Computed values

formula & space group & case & method & avg. NN distance r_NN [Å] & height difference between the highest and lowest nuclei in the film [Å] & smallest interatomic separation [Å] \\
\hline
Cd2OS & Cmc21 & (110) surface, 7.0 Å film & DFT-HSE06 & 2.210 & 6.712 & 2.079 \\
(010)-oriented Co3PdNi surface & Cmcm, no. 63 & 11.2 Å film & DFT-r2SCAN & 2.469 & 10.12 & 2.446 \\